According to r2SCAN+rVV10, P2SbSn4 in R-3m, no. 166 has an orbital-resolved DOS at E_F for Sn 5s (eV⁻¹ per Sn atom) of 0.082, an orbital-resolved DOS at E_F for Sn 5p (eV⁻¹ per Sn atom) of 0.16, an orbital-resolved DOS at E_F for Sb 5s (eV⁻¹ per Sb atom) of 0.010, an orbital-resolved DOS at E_F for Sb 5p (eV⁻¹ per Sb atom) of 0.33 and an orbital-resolved DOS at E_F for P 3p (eV⁻¹ per P atom) of 0.19.
According to DFT-r2SCAN, Fe3Rh4Ga in P4/mmm has an orbital-resolved DOS at E_F for Fe 3d (eV⁻¹ per Fe atom) of 1.15, an orbital-resolved DOS at E_F for Rh 4d (eV⁻¹ per Rh atom) of 0.30, an orbital-resolved DOS at E_F for Ga 4s (eV⁻¹ per Ga atom) of 0.030 and an orbital-resolved DOS at E_F for Ga 4p (eV⁻¹ per Ga atom) of 0.15.
According to DFT-r2SCAN, TaRh2Au in Pmmn has an orbital-resolved DOS at E_F for Ta 5d (eV⁻¹ per Ta atom) of 0.58, an orbital-resolved DOS at E_F for Rh 4d (eV⁻¹ per Rh atom) of 0.52 and an orbital-resolved DOS at E_F for Au 5d (eV⁻¹ per Au atom) of 0.15.
At the DFT-r2SCAN level, GeLa3Pd3 in Imm2, no. 44 shows an orbital-resolved DOS at E_F for La 5d (eV⁻¹ per La atom) of 0.64, an orbital-resolved DOS at E_F for La 4f (eV⁻¹ per La atom) of 0.080, an orbital-resolved DOS at E_F for Pd 4d (eV⁻¹ per Pd atom) of 0.11, an orbital-resolved DOS at E_F for Ge 4s (eV⁻¹ per Ge atom) of 0.035 and an orbital-resolved DOS at E_F for Ge 4p (eV⁻¹ per Ge atom) of 0.47.
According to DFT-r2SCAN, MnFe7 in I4/mmm has an orbital-resolved DOS at E_F for Mn 3d (eV⁻¹ per Mn atom) of 0.53 and an orbital-resolved DOS at E_F for Fe 3d (eV⁻¹ per Fe atom) of 0.59.
At the DFT-r2SCAN level, Pd6PtZn5 in Immm, no. 71 shows an orbital-resolved DOS at E_F for Pd 4d (eV⁻¹ per Pd atom) of 0.17, an orbital-resolved DOS at E_F for Pt 5d (eV⁻¹ per Pt atom) of 0.47 and an orbital-resolved DOS at E_F for Zn 3d (eV⁻¹ per Zn atom) of 0.008.
According to DFT-r2SCAN, Pd6Ag2Sn in C2/m has an orbital-resolved DOS at E_F for Pd 4d (eV⁻¹ per Pd atom) of 0.32, an orbital-resolved DOS at E_F for Ag 4d (eV⁻¹ per Ag atom) of 0.056, an orbital-resolved DOS at E_F for Sn 5s (eV⁻¹ per Sn atom) of 0.065 and an orbital-resolved DOS at E_F for Sn 5p (eV⁻¹ per Sn atom) of 0.41.
At the DFT-r2SCAN level, AsAu2Ca3 in P-3m1, no. 164 shows an orbital-resolved DOS at E_F for Ca 3d (eV⁻¹ per Ca atom) of 0.40, an orbital-resolved DOS at E_F for Au 5d (eV⁻¹ per Au atom) of 0.028, an orbital-resolved DOS at E_F for As 4s (eV⁻¹ per As atom) of 0.039 and an orbital-resolved DOS at E_F for As 4p (eV⁻¹ per As atom) of 0.13.
At the DFT-r2SCAN level, Sc2Pd3Zn in P-3m1 shows an orbital-resolved DOS at E_F for Sc 3d (eV⁻¹ per Sc atom) of 0.56, an orbital-resolved DOS at E_F for Pd 4d (eV⁻¹ per Pd atom) of 0.16 and an orbital-resolved DOS at E_F for Zn 3d (eV⁻¹ per Zn atom) of 0.005.
At the DFT-r2SCAN level, Al12Mg16Sb in Cm, no. 8 shows an orbital-resolved DOS at E_F for Al 3p (eV⁻¹ per Al atom) of 0.33, an orbital-resolved DOS at E_F for Sb 5s (eV⁻¹ per Sb atom) of 0.071 and an orbital-resolved DOS at E_F for Sb 5p (eV⁻¹ per Sb atom) of 0.39.
According to DFT-r2SCAN, HfMgPdRh in F-43m, no. 216 has an orbital-resolved DOS at E_F for Hf 5d (eV⁻¹ per Hf atom) of 0.69, an orbital-resolved DOS at E_F for Rh 4d (eV⁻¹ per Rh atom) of 0.40 and an orbital-resolved DOS at E_F for Pd 4d (eV⁻¹ per Pd atom) of 0.25.
According to DFT-r2SCAN, CaAl7 in Fm-3m has an orbital-resolved DOS at E_F for Ca 3d (eV⁻¹ per Ca atom) of 0.29 and an orbital-resolved DOS at E_F for Al 3p (eV⁻¹ per Al atom) of 0.25.
At the DFT-r2SCAN level, Sr3Al4 in Cmcm shows an orbital-resolved DOS at E_F for Sr 4d (eV⁻¹ per Sr atom) of 0.58 and an orbital-resolved DOS at E_F for Al 3p (eV⁻¹ per Al atom) of 0.51.
At the DFT-r2SCAN level, InSi23 in Pm-3n, no. 223 shows an orbital-resolved DOS at E_F for In 5s (eV⁻¹ per In atom) of 0.045, an orbital-resolved DOS at E_F for In 5p (eV⁻¹ per In atom) of 0.89 and an orbital-resolved DOS at E_F for Si 3p (eV⁻¹ per Si atom) of 0.13.
According to DFT-r2SCAN, ordered Hf0.3Zr0.7 in Immm, no. 71 has an orbital-resolved DOS at E_F for Hf 5d (eV⁻¹ per Hf atom) of 0.92 and an orbital-resolved DOS at E_F for Zr 4d (eV⁻¹ per Zr atom) of 0.95.
At the DFT-r2SCAN level, Ru4Ga3Ge in Pmmm shows an orbital-resolved DOS at E_F for Ru 4d (eV⁻¹ per Ru atom) of 1.35, an orbital-resolved DOS at E_F for Ga 4s (eV⁻¹ per Ga atom) of 0.034, an orbital-resolved DOS at E_F for Ga 4p (eV⁻¹ per Ga atom) of 0.12, an orbital-resolved DOS at E_F for Ge 4s (eV⁻¹ per Ge atom) of 0.044 and an orbital-resolved DOS at E_F for Ge 4p (eV⁻¹ per Ge atom) of 0.11.
According to DFT-r2SCAN, AuSn4 in I4_1/a, no. 88 has an orbital-resolved DOS at E_F for Au 5d (eV⁻¹ per Au atom) of 0.11, an orbital-resolved DOS at E_F for Sn 5s (eV⁻¹ per Sn atom) of 0.11 and an orbital-resolved DOS at E_F for Sn 5p (eV⁻¹ per Sn atom) of 0.40.
According to DFT-r2SCAN, CoNi15Zn4 in P4/mmm, no. 123 has an orbital-resolved DOS at E_F for Co 3d (eV⁻¹ per Co atom) of 0.99, an orbital-resolved DOS at E_F for Ni 3d (eV⁻¹ per Ni atom) of 0.63 and an orbital-resolved DOS at E_F for Zn 3d (eV⁻¹ per Zn atom) of 0.021.
According to DFT-r2SCAN, Cu3Pd4V2 in C2/m, no. 12 has an orbital-resolved DOS at E_F for V 3d (eV⁻¹ per V atom) of 1.64, an orbital-resolved DOS at E_F for Pd 4d (eV⁻¹ per Pd atom) of 0.30 and an orbital-resolved DOS at E_F for Cu 3d (eV⁻¹ per Cu atom) of 0.15.
At the DFT-r2SCAN level, B4Mn5Zr2 in Fmmm, no. 69 shows an orbital-resolved DOS at E_F for Zr 4d (eV⁻¹ per Zr atom) of 0.63, an orbital-resolved DOS at E_F for Mn 3d (eV⁻¹ per Mn atom) of 0.56 and an orbital-resolved DOS at E_F for B 2p (eV⁻¹ per B atom) of 0.12.
At the DFT-r2SCAN level, Cu2Mg3RhY3 in P-62m, no. 189 shows an orbital-resolved DOS at E_F for Y 4d (eV⁻¹ per Y atom) of 1.55, an orbital-resolved DOS at E_F for Rh 4d (eV⁻¹ per Rh atom) of 0.45 and an orbital-resolved DOS at E_F for Cu 3d (eV⁻¹ per Cu atom) of 0.092.
According to DFT-r2SCAN, Ca2Ni6PSi in R-3m, no. 166 has an orbital-resolved DOS at E_F for Ca 3d (eV⁻¹ per Ca atom) of 0.20, an orbital-resolved DOS at E_F for Ni 3d (eV⁻¹ per Ni atom) of 0.46, an orbital-resolved DOS at E_F for Si 3p (eV⁻¹ per Si atom) of 0.37 and an orbital-resolved DOS at E_F for P 3p (eV⁻¹ per P atom) of 0.15.
According to DFT-r2SCAN, Ni2P3V in Pmc2_1, no. 26 has an orbital-resolved DOS at E_F for V 3d (eV⁻¹ per V atom) of 0.93, an orbital-resolved DOS at E_F for Ni 3d (eV⁻¹ per Ni atom) of 0.42 and an orbital-resolved DOS at E_F for P 3p (eV⁻¹ per P atom) of 0.22.
At the DFT-r2SCAN level, Ti2NiGa in P4/mmm shows an orbital-resolved DOS at E_F for Ti 3d (eV⁻¹ per Ti atom) of 0.66, an orbital-resolved DOS at E_F for Ni 3d (eV⁻¹ per Ni atom) of 0.48, an orbital-resolved DOS at E_F for Ga 4s (eV⁻¹ per Ga atom) of 0.017 and an orbital-resolved DOS at E_F for Ga 4p (eV⁻¹ per Ga atom) of 0.11.
At the DFT-r2SCAN level, BiPt4Sb3Sr2 in P-4m2, no. 115 shows an orbital-resolved DOS at E_F for Sr 4d (eV⁻¹ per Sr atom) of 0.32, an orbital-resolved DOS at E_F for Pt 5d (eV⁻¹ per Pt atom) of 0.29, an orbital-resolved DOS at E_F for Bi 6s (eV⁻¹ per Bi atom) of 0.033, an orbital-resolved DOS at E_F for Bi 6p (eV⁻¹ per Bi atom) of 0.37, an orbital-resolved DOS at E_F for Sb 5s (eV⁻¹ per Sb atom) of 0.055 and an orbital-resolved DOS at E_F for Sb 5p (eV⁻¹ per Sb atom) of 0.39.
According to DFT-r2SCAN, GaIrScTi in P4mm, no. 99 has an orbital-resolved DOS at E_F for Sc 3d (eV⁻¹ per Sc atom) of 0.75, an orbital-resolved DOS at E_F for Ti 3d (eV⁻¹ per Ti atom) of 1.13, an orbital-resolved DOS at E_F for Ir 5d (eV⁻¹ per Ir atom) of 0.65, an orbital-resolved DOS at E_F for Ga 4s (eV⁻¹ per Ga atom) of 0.051 and an orbital-resolved DOS at E_F for Ga 4p (eV⁻¹ per Ga atom) of 0.15.
At the DFT-r2SCAN level, CaCu3La2 in P4/mmm, no. 123 shows an orbital-resolved DOS at E_F for Ca 3d (eV⁻¹ per Ca atom) of 0.46, an orbital-resolved DOS at E_F for La 5d (eV⁻¹ per La atom) of 1.13, an orbital-resolved DOS at E_F for La 4f (eV⁻¹ per La atom) of 0.13 and an orbital-resolved DOS at E_F for Cu 3d (eV⁻¹ per Cu atom) of 0.12.
According to DFT-r2SCAN, Fe2Ni5Ir in Pbam has an orbital-resolved DOS at E_F for Fe 3d (eV⁻¹ per Fe atom) of 0.23, an orbital-resolved DOS at E_F for Ni 3d (eV⁻¹ per Ni atom) of 0.41 and an orbital-resolved DOS at E_F for Ir 5d (eV⁻¹ per Ir atom) of 0.39.
At the DFT-r2SCAN level, AsCHfTi in P6_3mc, no. 186 shows an orbital-resolved DOS at E_F for Hf 5d (eV⁻¹ per Hf atom) of 0.76, an orbital-resolved DOS at E_F for Ti 3d (eV⁻¹ per Ti atom) of 1.18, an orbital-resolved DOS at E_F for C 2p (eV⁻¹ per C atom) of 0.12, an orbital-resolved DOS at E_F for As 4s (eV⁻¹ per As atom) of 0.012 and an orbital-resolved DOS at E_F for As 4p (eV⁻¹ per As atom) of 0.33.
At the DFT-r2SCAN level, ordered EuCd0.5Zn0.5 in P4/mmm, no. 123 shows an orbital-resolved DOS at E_F for Eu 5d (eV⁻¹ per Eu atom) of 0.59, an orbital-resolved DOS at E_F for Eu 4f (eV⁻¹ per Eu atom) of 0.47, an orbital-resolved DOS at E_F for Cd 4d (eV⁻¹ per Cd atom) of 0.007 and an orbital-resolved DOS at E_F for Zn 3d (eV⁻¹ per Zn atom) of 0.006.
According to DFT-r2SCAN, ZrTaAl6 in P4/mmm has an orbital-resolved DOS at E_F for Zr 4d (eV⁻¹ per Zr atom) of 0.53, an orbital-resolved DOS at E_F for Ta 5d (eV⁻¹ per Ta atom) of 0.53 and an orbital-resolved DOS at E_F for Al 3p (eV⁻¹ per Al atom) of 0.074.
According to DFT-r2SCAN, In3Mg4 in P6_3/m, no. 176 has an orbital-resolved DOS at E_F for In 5s (eV⁻¹ per In atom) of 0.14 and an orbital-resolved DOS at E_F for In 5p (eV⁻¹ per In atom) of 0.47.